Simulation summary

[PBEsol] Mo in Im-3m, no. 229, Hf randomly substituted for Mo, c = 12.0/100 per lattice site: d_min(Hf–Hf) = 2.79 Å, closest Hf···Mo contact = 2.69 Å, d_min(Mo–Mo) = 2.60 Å